According to PET-OMAD-S (machine-learned potential), HgMgTe2(110) surface in I-42d, no. 122 (film thickness 13.7 Å) has a surface energy of 0.24 J/m².